When the reaction H2O* + O* → 2 OH* on Al/Ru-terminated RuAl(110) is calculated with rev-vdW-DF2 (remark: not checked against measurements), the ΔE of reaction with adsorbates at infinite separation is -0.30 eV. When the reaction AlH* → Al* + H* on Pt(111) is calculated with rev-vdW-DF2 (remark: this method puts whole depositions too far uphill), the ΔE of reaction with adsorbates at infinite separation is -0.02 eV. When the ligand transfer F* + SnCl2 → Cl* + SnFCl, which hands Cl to a top Li atom (originally bonded to 5 F) on LiF(100) facet (simulation cell with a 1.18 nm² cross-section parallel to the surface) is calculated with rev-vdW-DF2//r2SCAN+rVV10 (remark: not checked against measurements; the product has a lower form), the reaction energy from the separated reactants to the separated products is 2.06 eV. When the reaction SnH2* → SnH* + H* (decomposition of an adsorbed fragment; the group's H moves to a surface Ge atom that is bonded to its site) bridging neighbouring atoms of two dimers in one row (Si and Si) on Si0.5Ge0.5(001)-(2×1) at the Si in-plane lattice parameter (ε = −2.0%), otherwise clean (cell cross-section 2.36 nm² parallel to the surface) is calculated with RPBE//r2SCAN+rVV10 (remark: not checked against measurements; a state with two lone dangling bonds may have a lower, spin-polarized form; one random arrangement of the alloy), the Δ_rE is -0.12 eV. We ran rev-vdW-DF2//r2SCAN+rVV10 on the reaction SiH4(g) → SiH3* + H* (dissociative adsorption; SiH3 goes to the Ge atom and H to the B atom) at the two atoms of one dimer (bare Ge and bare B) on clean Ge(001) 2×1 (cell cross-section 2.56 nm² parallel to the surface) (remark: not checked against measurements) and found that its ΔE_rxn from the separated reactants to the product is -1.49 eV. We ran HSE06-D3(BJ)//r2SCAN+rVV10 on the reaction O-H* + Al2Me6 → O-Al2Me5* + CH4 (first ligand exchange) on α-Al2O3(0001) hydroxylated to 15.3 bridging OH/nm² (calculated in a cell of 1.37 square nanometers) (remark: not checked against measurements) and found that its reaction energy from separated reactants to separated products is -2.40 eV, its overall reaction energy at the most favourable site found (isolated reactants → isolated products) is -2.51 eV, its ΔE_rxn from separated reactants to products still adsorbed on the surface is -2.65 eV and its ΔE_des (gaseous product) is 0.25 eV. We ran RPBE//rev-vdW-DF2 on the elementary step CH3CH2I* → C2H5* + I* on CH2CHCH2-covered Mo(110) with 2.7 preadsorbed CH2CHCH2 per nm² (1.12 nm² of surface per periodic cell) (remark: not checked against measurements) and found that its ΔE of reaction with adsorbates at infinite separation is -1.50 eV. When the reaction Al(CH3)* → Al* + CH3* on Al-terminated Al3Ti(110) precovered with 10.7 C per nm² (1.4 nm² of surface per periodic cell) is calculated with RPBE//rev-vdW-DF2 (remark: this method puts whole depositions too far uphill; the surface itself rearranges; the layer rearranges into a lower form than its reference; the layer has a lower arrangement that the search missed; may include a further rebuilding of the surface), the ΔE of reaction with adsorbates at infinite separation is 0.06 eV. When the reaction Si-O + HCl → Si-Cl + H-O of one molecule with one Si-O bond in Si28B6P4O75 model of BPSG with three B and two P for every 14 Si (average of 3 typical bonds) is calculated with PBE0-D3(BJ) on r2SCAN+rVV10 geometries (remark: the same calculation in r2SCAN+rVV10 missed its lab check on reaction energies; the glass is a bond-switching model; at some sites the attacked bond doesn't fully break), the product-state energy with the free molecule plus empty glass as the zero of energy (negative = more stable) is 1.15 eV. We ran r2SCAN+rVV10//rev-vdW-DF2 on the reaction AlH(CH3)2* → Al(CH3)2* + H* on Al/Ni-terminated NiAl(110) precovered with 3.2 CH2CHCH2 per nm² (0.94 nm² cell) (remark: this method puts whole depositions too far uphill; the layer rearranges into a lower form than its reference) and found that its ΔE of reaction with adsorbates at infinite separation is -0.05 eV. When the HfN(100) surface step HfNI2(a) → HfI2(a) + N(a) (Hf/N-terminated face) is calculated with RPBE//rev-vdW-DF2 (remark: this method puts whole depositions too far uphill), the ΔE of reaction with adsorbates at infinite separation is 2.54 eV. We ran r2SCAN+rVV10//rev-vdW-DF2 on the dissociation of adsorbed SiH3CH3 into adsorbed CH3 and SiH3 on Si-terminated Mo3Si(110) with 5.9 preadsorbed I atoms per nm² (1.35 nm² of surface per periodic cell) (remark: not checked against measurements; an adsorbed state may be short-lived) and found that its ΔE of reaction with adsorbates at infinite separation is 1.28 eV. When the reaction CHNH2* → CNH2* + H* on Si-terminated Mo5Si3(110) is calculated with rev-vdW-DF2 (remark: not checked against measurements), the ΔE of reaction with adsorbates at infinite separation is -0.44 eV. We ran RPBE//rev-vdW-DF2 on the surface reaction CHCCHCHCHCCH(ads) + O(ads) → CHCCHCHCHCC(ads) + OH(ads) on Rh(100) (remark: not checked against measurements) and found that its ΔE of reaction with adsorbates at infinite separation is 0.13 eV. We ran PBE0-D3(BJ) on r2SCAN+rVV10 geometries on the reaction Ge-S + NH3 → Ge-NH2 + H-S of one molecule with one Ge-S bond in amorphous GeS2 (at one 2.42 Å bond picked for a low product, with the attacked Ge bonded to 2 S, and the leaving S to 2 Ge at an angle of 89° to the bond) (remark: the same calculation in r2SCAN+rVV10 missed its lab check on reaction energies; a learned potential made the glass; other bonds change too; includes a lasting rearrangement of the glass; the search may have missed a lower form) and found that its product-state energy with the free molecule plus empty glass as the zero of energy (negative = more stable) is -0.03 eV. When the ligand transfer F* + AlCl2(CH3) → Cl* + AlFCl(CH3), which hands Cl to a top Hf atom (originally bonded to 5 F and 3 O) on F-covered monoclinic HfO2(-111), 18.3 F atoms/nm² (simulation cell with a 1.31 nm² cross-section parallel to the surface) is calculated with rev-vdW-DF2//r2SCAN+rVV10 (remark: not checked against measurements; other bonds change too; the starting site has a lower form; the surface is metastable, as it has a lower form), the ΔE_reaction, most strongly bound state found to noninteracting products is 1.75 eV. We ran rev-vdW-DF2//r2SCAN+rVV10 on the reaction Se (adatom) + Si (top layer) → Se (top layer) + Si (adatom) (an adatom's exchange into the top layer) on clean Si0.5Ge0.5(001)-(2×1) surface of a layer commensurate with the silicon lattice (−2.0% in-plane strain) (cell cross-section 2.36 nm² parallel to the surface) (remark: not checked against measurements; one random arrangement of the alloy) and found that its Δ_rE is 0.27 eV. When SiF2CH3* → CH3* + SiF2* on Co/Si-terminated CoSi2(110) is calculated with r2SCAN+rVV10//rev-vdW-DF2 (remark: not checked against measurements), the ΔE of reaction with adsorbates at infinite separation is 0.24 eV. We ran r2SCAN+rVV10 on the reaction Si-H + HBr → Si-Br + H2 of one molecule with one Si-H bond in amorphous silicon nitride with excess silicon and 13 at.% incorporated H (SiN:H, simulated as Si52N56H16) (one representative 1.48 Å bond, attacked Si coordinated by 1 H and 3 N, leaving H by 1 Si) (remark: this method missed its lab check on reaction energies; the glass is a bond-switching model; the molecule splits at another bond first) and found that its energy of reaction (referenced to the free gas and pristine glass, with the byproduct desorbed to the gas phase, negative when favorable) is -0.81 eV. We ran r2SCAN+rVV10//rev-vdW-DF2 on the reaction SiH2I2* → SiH2I* + I* on Co/Si-terminated CoSi(100) precovered with 2.6 acac per nm² (1.56 nm² cell, acac: acetylacetonate) (remark: not checked against measurements; it may split as it lands; the layer rearranges into a higher form than its reference, and a lower one may exist; the slab's lower magnetic state isn't used) and found that its ΔE of reaction with adsorbates at infinite separation is 0.00 eV. We ran rev-vdW-DF2 on N2O* → N2* + O* on Ru(0001) with 1.9 chd per nm² (1.59 nm² cell, chd: 1,3-cyclohexadiene) (remark: not checked against measurements) and found that its ΔE of reaction with adsorbates at infinite separation is -2.63 eV. We ran rev-vdW-DF2 on cleavage of CH3CHC* into CH2CHC* + H* on a D0₂₃ ZrAl3(110) slab terminated by Al (remark: not checked against measurements) and found that its ΔE of reaction with adsorbates at infinite separation is 0.11 eV. We ran RPBE//r2SCAN+rVV10 on the etch step (*O)SiF(CH3)2 + HF(g) + NH3(g) → *OH + NH3(g) + SiF2(CH3)2(g) (HF breaking the last Si-O back bond, with NH3 as the proton's relay) on α-cristobalite SiO2(101) surface with 4.9 single silanols/nm² (computational cell spanning 1.63 nm² in the surface plane) (remark: not checked against measurements) and found that its reaction energy from separated reactants to separated products is -0.36 eV, its E(adsorbed products) − E(separated reactants) is -0.66 eV and its product desorption energy (total for both gas molecules) is 0.30 eV. We ran rev-vdW-DF2 on the reaction AlH2(Cp)* → AlH(Cp)* + H* on Al/Cu-terminated η2-CuAl(001) (axes b < c < a) (remark: this method puts whole depositions too far uphill) and found that its ΔE of reaction with adsorbates at infinite separation is 0.23 eV.